Simulation summary

Crystal  Case  Method  Remark  Result
a-SiO₂ slab with 4.1 surface OH per nm²  diethylzinc adsorbed on a full inhibitor layer of (dimethylamino)trimethylsilane (bound by SiMe3(NMe2) + H* → SiC3H9* + C2H7N; 2.8 per nm²), 1.45 nm² surface unit cell, gas-phase pressure of 10 Pa  transition-state theory on r2SCAN+rVV10  not checked against measurements; one patch of a glass that a learned potential made; the slab has a lower form; with estimated vibrations  log10 of the equilibrium fractional coverage by the intact molecule, ignoring reactions (250 °C) -8.2
amorphous Si₃N₄ with surface densities of 4.3 NH₂ and 4.3 NH per nm²  tetrakis(dimethylamido)titanium adsorbed, 1.16 nm² surface unit cell, gas-phase pressure of 10 Pa  transition-state theory on rev-vdW-DF2//r2SCAN+rVV10  not checked against measurements; one patch of a glass that a learned potential made; the slab has a lower form  log10 of the equilibrium fractional coverage by the intact molecule, ignoring reactions (250 °C) -7.3
pristine W(110)  bis(cyclopentadienyl)dihydridomolybdenum adsorbed on a full inhibitor layer of acetic acid (bound by AcOH → C2H3O2* + ½ H2; 7.4 per nm²), 1.48 nm² surface unit cell, gas-phase pressure of 10 Pa  transition-state theory on optB88-vdW//r2SCAN+rVV10  not checked against measurements; with estimated vibrations  log10 of the equilibrium fractional coverage by the intact molecule, ignoring reactions (250 °C) -8.1
pristine Ru(0001)  (1-ethyl-1,4-cyclohexadiene)(ethylbenzene)ruthenium adsorbed on a full inhibitor layer of pyridine (bound by pyridine → pyridine*; 2.5 per nm²), less one molecule per cell,, 1.57 nm² surface unit cell, gas-phase pressure of 10 Pa  transition-state theory on rev-vdW-DF2//r2SCAN+rVV10  not checked against measurements; with estimated vibrations  log10 of the equilibrium fractional coverage by the intact molecule, ignoring reactions (250 °C) -1.7
bare Cu(111)  tetrakis(ethylmethylamido)hafnium adsorbed on a full inhibitor layer of butylphosphonic acid (bound by BuPO3H2 → PC4H10O3* + ½ H2; 5.4 per nm²), 1.48 nm² cell, gas at 10 Pa  transition-state theory on r2SCAN+rVV10  not checked against measurements; with estimated vibrations  log10 of the equilibrium fractional coverage by the intact molecule, ignoring reactions (250 °C) -11.8
amorphous HfO2 with 6.7 OH per nm²  H2O adsorbed on a full inhibitor layer of trimethoxy(propyl)silane (bound by Si(nPr)(OMe)3 + H* → SiC5H13O2* + CH4O; 2.5 per nm²), 1.19 nm² cell, gas at 10 Pa  transition-state theory on r2SCAN+rVV10  this method missed its lab check on layers' densities and losses; one patch of a glass that a learned potential made  log10 of the equilibrium fractional coverage by the intact molecule, ignoring reactions (250 °C) -5.4
bare TiN(100)  MoCl5 adsorbed on a full inhibitor layer of pivalic acid (bound by tBuCOOH → C5H9O2* + ½ H2; 3.9 per nm²), 1.78 nm² cell, gas at 10 Pa  transition-state theory on r2SCAN+rVV10  not checked against measurements; each molecule is taken to wait as the bound ion; the adsorbed precursor is ionized, so this holds only at about one per cell; the reference layer relaxed to a lower form; with estimated vibrations  log10 of the equilibrium fractional coverage by the intact molecule, ignoring reactions (400 °C) -1.7